{"formula": "MgBeZn2Te4", "sg": "P3m1", "xc": "HLE16", "CBM effective mass [mₑ]": 0.20}
{"formula": "BaPt2Zn4", "case": "(100) film, about 8 Å thick (on the ordered crystal's own axes)", "xc": "HSEsol", "WF [eV]": 3.87}
{"formula": "MgTiO3", "sg": "P-1", "case": "(010) surface, 9.7 Å film", "xc": "r2SCAN+D3(BJ)", "CBM depth below vacuum [eV]": 3.78}
{"formula": "Bi4Sb2Se4Te5", "sg": "P1", "case": "P substituting for Sb (next to 4 Se and 2 Te), 1 in 4", "xc": "HSE06+D3(BJ)", "computed widest band gap in the vicinity of the Fermi level [eV]": 0.543, "computed E_LUMO − E_HOMO [eV]": 0.543}
{"formula": "Sc5CO5", "sg": "C2/m", "case": "neutral O vacancy (VO) (site 1 of 3), 33-atom host supercell, chemical potentials taken from the elemental phases", "xc": "r2SCAN", "formation energy [eV]": 7.25}
{"formula": "Pt2Pd6AsP", "sg": "Cm", "xc": "r2SCAN", "crystallographic density D_x [g/cc]": 12.07, "average nearest-neighbor distance [Å]": 2.417, "length of lattice vector a [Å]": 7.917, "b lattice parameter [Å]": 7.945, "c-axis length [Å]": 5.343, "conventional-cell β [°]": 111.7}
{"formula": "CmPd3", "case": "slab model of the (111) surface, ~7 Å thick, outermost Cm replaced by Pb", "xc": "HISS", "net magnetic moment μ [μB per atom]": 0.60}
{"formula": "Hf4Co7Ge6", "sg": "Im-3m", "case": "As substituting for Co (6-fold site), 1 in 14", "xc": "r2SCAN", "density of electronic states g(E) within roughly 0.4 eV on either side of the Fermi level [states/eV per atom]": 0.510, "degree of spin polarisation around E_F [%]": -13.84, "net μ_spin per cell [Bohr magnetons]": 16.77, "largest atomic spin magnetic moment [Bohr magnetons]": 1.384}